## AgSnY [F-43m]
DFT (LDA) results
remark: doubtful: it includes the strain energy of another functional's geometry
E_f: -0.63 eV per atom